Calculated properties

Task: estimate the r²SCAN+rVV10 result for suredaite (PbSnS₃).
Answer: average volume per atom 24 A^3/atom

Q: What does r²SCAN+rVV10 give for orthorhombic Ba₂ThTe₄ in #55 (temperature: 300)?
A: The LTC in the direction of easiest heat flow at room temperature from the phonon Boltzmann equation at the r2SCAN level is 2.41 W/m·K, the isotopically pure average lattice thermal conductivity at room temperature (r2SCAN, BTE) is 1.74 W/m·K, the τ_4ph⁻¹/τ_tot⁻¹ for heat-carrying modes (r2SCAN-BTE, T = 300 K) is 10.1 %, the r2SCAN BTE mean free path Λ_50 at 50% thermal conductivity accumulation at room temperature is 16.5 nm, the r2SCAN phonon thermal conductivity in the a direction at room temperature from Boltzmann transport theory is 1.73 W/m·K and the b-axis κ_l at room temperature obtained by solving the BTE with the r²SCAN functional is 1.04 W/m·K.

Task: estimate the DFT (r2SCAN) result for a rhombohedral B₆TeO₁₂(123̄2) slab in #148.
Answer: surface formation energy 0.9 J m-2

Q: What does DFT (r2SCAN) give for Sc2Ti2N3 in C2/m?
A: The spectral bandwidth of optical hyperbolicity is 0.00 eV, the chroma √(a*² + b*²) is 7, the L* value is 74, the a* (+ red, − green) is -5, the CIELAB yellow-blue coordinate b* is 5 and the lowest of the three principal plasma energies is 2.19 eV.

Task: estimate the hybrid DFT (HSE06) result for PbAl2S4 in Cccm.
Answer: magnetization M 0.0 μB/atom

Task: estimate the DFT (r2SCAN) result for monoclinic Dy₆WO₁₂ in #14 (temperature: 300).
Answer: τ_4ph⁻¹/τ_tot⁻¹ for heat-carrying modes (r2SCAN-BTE, T = 300 K) 15.4 % and r2SCAN BTE mean free path Λ_50 at 50% thermal conductivity accumulation at room temperature 1.2 nm

Task: estimate the r²SCAN+rVV10 result for rhombohedral K₂RuOsO₆ in #146.
Answer: calculated energy gap 0.3 eV

Task: estimate the DFT (r2SCAN) result for orthorhombic Sr₈Mg₂NiPt in #44 (remark: the magnetic order is undecided).
Answer: magnetization M 0.1 μB/atom

Task: estimate the r²SCAN, intrinsic part, bands filled at 300 K result for hexagonal Pb₄Bi₃ in #176.
Answer: spin Hall conductivity σ_SH from the r2SCAN meta-GGA 775 ħ/e S/cm and r²SCAN intrinsic SHC for a spin current polarized along its flow direction 108 ħ/e S/cm

Q: What does rev-vdW-DF2 give for SbAs9Cl26 in P1?
A: The density is 2.61 g/cm^3 and the energy relative to the most stable decomposition products is 66 meV per atom.

Q: What does hybrid DFT (HSE06) give for tetragonal ZnIn₂SnP₄ in #111?
A: The calculated smallest direct gap is 1.32 eV.

Task: estimate the DFT (r2SCAN) result for rhombohedral CdAl₄As₄S in #160.
Answer: density 3.94 g/cm^3, energy relative to the most stable decomposition products -11 meV per atom and E_coh 3.66 eV/atom

Task: estimate the DFT (r2SCAN) result for triclinic PtRh₃O₇ in #2.
Answer: largest local moment 0.23 μ_B, magnetisation μ_0M 0.00 T and magnetic energy difference ΔE = E_other − E_FM (lowest-energy other order) -6 meV per magnetic atom

Q: What does HSE06, on the structure from r²SCAN give for hexagonal La₂Ti₄O₁₁ in #173?
A: The ε_∞ (HSE06) is 5.64.

Task: estimate the r²SCANh result for monoclinic KHI₂ in #12.
Answer: calculated energy gap 4.4 eV

Task: estimate the DFT (r2SCAN) result for KAl2SnBi3 in R3m.
Answer: average volume per atom 35 A^3/atom